First-principles data

Calculations on Mo<sub>5</sub>Ru (P4/mmm) with LDA yield a density of states within about 0.2 eV of the Fermi level of 1.058 states/eV per atom.